gas-phase ion-pair formation e⁻ + CuCl(NMe3) → Cu(NMe3)⁺ + Cl⁻ + e⁻
functional: CCSD(T)//ωB97X-D3(BJ)
remark: not checked against measurements
thermochemical threshold at 0 K: 7.07 eV

the gas-phase ion-pair formation e⁻ + MnCp(CO)2(OH2) → MnCp(CO)2⁻ + H2O⁺ + e⁻
functional: PBE0-D3(BJ)//ωB97X-D3(BJ)
remark: not checked against measurements; the double hybrid and the other functionals disagree
thermochemical threshold at 0 K: 11.50 eV

the gas-phase ion-pair formation e⁻ + NbMe5 → NbMe4⁺ + CH3⁻ + e⁻
functional: CCSD(T)//ωB97X-D3(BJ)
remark: not checked against measurements
thermochemical threshold at 0 K: 8.15 eV

gas-phase dissociative electron attachment e⁻ + Ti(NHMe)(NMe2)3 → Ti(NMe2)3 + NHMe⁻
functional: B2GP-PLYP-D3(BJ)//ωB97X-D3(BJ)
remark: not checked against measurements
thermochemical threshold at 0 K: 3.43 eV

the gas-phase dissociative ionization e⁻ + VCl3(NEt2) → VCl3 + NEt2⁺ (rearranged) + 2 e⁻
functional: ωB97M-V//ωB97X-D3(BJ)
remark: not checked against measurements
thermochemical threshold at 0 K: 7.65 eV

gas-phase EI fragmentation pathway ZrCl3(NiPr2) + e⁻ → [ZrCl3]⁺ + NiPr2 + 2e⁻
functional: B2GP-PLYP-D3(BJ)//ωB97X-D3(BJ)
remark: not checked against measurements
thermochemical threshold at 0 K: 11.99 eV

gas-phase dissociative ionization e⁻ + V(O)Et3 → VEt3 + O⁺ + 2 e⁻
functional: ωB97M-V//ωB97X-D3(BJ)
remark: not checked against measurements
thermochemical threshold at 0 K: 20.00 eV

gas-phase dissociative ionization e⁻ + CoEt(CO)4 → Co(CO)4 + C2H5⁺ + 2 e⁻
functional: B2GP-PLYP-D3(BJ)//ωB97X-D3(BJ)
remark: not checked against measurements; the double hybrid and the other functionals disagree; spin-contaminated
thermochemical threshold at 0 K: 10.97 eV

the gas-phase ion-pair formation e⁻ + YH(OiPr)2 → YH(OiPr)⁺ + OiPr⁻ + e⁻
functional: PBE0-D3(BJ)//ωB97X-D3(BJ)
remark: not checked against measurements
thermochemical threshold at 0 K: 8.78 eV

gas-phase dissociative electron attachment e⁻ + GaCl2(hfac) → GaCl2⁻ + hfac, hfac: hexafluoroacetylacetonato
functional: r2SCAN-D4//ωB97X-D3(BJ)
remark: not checked against measurements
thermochemical threshold at 0 K: 1.38 eV

the gas-phase dissociative electron attachment e⁻ + B(NH2)(NHtBu)2 → B(NHtBu)2⁻ + NH2
functional: r2SCAN-D4//ωB97X-D3(BJ)
remark: not checked against measurements
thermochemical threshold at 0 K: 4.73 eV

the gas-phase dissociative ionization e⁻ + Mg(tBu)2 → Mg(tBu)⁺ + tBu + 2 e⁻
functional: r2SCAN-D4//ωB97X-D3(BJ)
remark: not checked against measurements
thermochemical threshold at 0 K: 7.86 eV

gas-phase ion-pair formation e⁻ + V(NMe2)3 → V(NMe2)2⁻ + NMe2⁺ (rearranged) + e⁻
functional: B2GP-PLYP-D3(BJ)//ωB97X-D3(BJ)
remark: not checked against measurements; a ground state's spin is unsure
thermochemical threshold at 0 K: 8.64 eV

gas-phase dissociative electron attachment e⁻ + BH(tBu)2 → BH(tBu)⁻ + tBu
functional: ωB97M-V//ωB97X-D3(BJ)
remark: not checked against measurements; a ground state's spin is unsure
thermochemical threshold at 0 K: 3.74 eV

the gas-phase ion-pair formation e⁻ + InCl3(NCMe) → InCl3⁻ + MeCN⁺ + e⁻, NCMe: acetonitrile
functional: CCSD(T)//ωB97X-D3(BJ)
remark: not checked against measurements
thermochemical threshold at 0 K: 10.68 eV

gas-phase dissociative electron attachment e⁻ + Ti(OMe)4(AsH3) → Ti(OMe)4⁻ + AsH3
functional: PBE0-D3(BJ)//ωB97X-D3(BJ)
remark: not checked against measurements
thermochemical threshold at 0 K: -0.20 eV

the gas-phase ion-pair formation e⁻ + SiH(NiPr2) → SiH⁻ + NiPr2⁺ (rearranged) + e⁻
functional: CCSD(T)//ωB97X-D3(BJ)
remark: not checked against measurements
thermochemical threshold at 0 K: 7.49 eV

Cl⁻ production by DEA to gas-phase YCl2(NiPr2) with YCl(NiPr2) as the neutral fragment
functional: B2GP-PLYP-D3(BJ)//ωB97X-D3(BJ)
remark: not checked against measurements
thermochemical threshold at 0 K: 1.98 eV

F-atom loss on electron ionization of gaseous GeF4(OH2) (products: GeF3(OH2)⁺ + F + 2 e⁻)
functional: CCSD(T)//ωB97X-D3(BJ)
remark: not checked against measurements
thermochemical threshold at 0 K: 12.96 eV

gas-phase dissociative electron attachment e⁻ + ScEt3 → ScEt2 + C2H5⁻
functional: ωB97M-V//ωB97X-D3(BJ)
remark: not checked against measurements
thermochemical threshold at 0 K: 3.16 eV

polar dissociation of an isolated SnF4(AsH3) molecule to SnF3(AsH3)⁺ and F⁻ by electron impact
functional: CCSD(T)//ωB97X-D3(BJ)
remark: not checked against measurements
thermochemical threshold at 0 K: 9.05 eV

gas-phase dissociative electron attachment e⁻ + Hf(OMe)4(py) → Hf(OMe)3(py) + OCH3⁻, py: pyridine
functional: PBE0-D3(BJ)//ωB97X-D3(BJ)
remark: not checked against measurements
thermochemical threshold at 0 K: 2.66 eV

the gas-phase dissociative ionization e⁻ + BCl2(iPr-amd) → BCl(iPr-amd) + Cl⁺ + 2 e⁻, iPr-amd: N,N'-diisopropylacetamidinato
functional: ωB97M-V//ωB97X-D3(BJ)
remark: not checked against measurements
thermochemical threshold at 0 K: 17.51 eV

gas-phase dissociative ionization e⁻ + AlCl2(NMe2) → AlCl2 + NMe2⁺ (rearranged) + 2 e⁻
functional: ωB97M-V//ωB97X-D3(BJ)
remark: not checked against measurements
thermochemical threshold at 0 K: 9.80 eV